{"compound": "Sn₄In₆Pd₅AgCu₈", "space_group": "No. 6", "method": "PBEsol", "remark": "doubtful: the cell and its end members may not have kept one structure", "energy relative to the composition-weighted average of Cu₄Ag₃In₃Sn₂ and Cu₄Pd₃In₃Sn₂ in their R3m forms [meV atom⁻¹]": -2.881}